Calculated properties

bixbyite In2O3, (Ga(In)–F(i)) defect complex, q = 0, S = 1/2, 6-fold coordinated In site with a mean O–In distance of 2.18 Å, approximate C1 symmetry | PBEsol on HSE06 geometries | N↑ − N↓ summed over all F atoms: 0.07 electrons | N↑ − N↓ summed over all Ga atoms: -0.01 electrons | N↑ − N↓ summed over all In atoms: -0.01 electrons | N↑ − N↓ summed over all O atoms: 0.94 electrons
zircon (O4SiZr), (F(O)–V(Si)) defect complex, q = 0, S = 1/2, approximate Cs symmetry | HSE06 | N↑ − N↓ summed over all F atoms: 0.00 electrons | N↑ − N↓ summed over all O atoms: 1.02 electrons | N↑ − N↓ summed over all Si atoms: 0.00 electrons | N↑ − N↓ summed over all Zr atoms: -0.02 electrons